Au2Cu2Al3InTe8 (space group C2)
functional: LDA
electron effective mass: 0.05 electron masses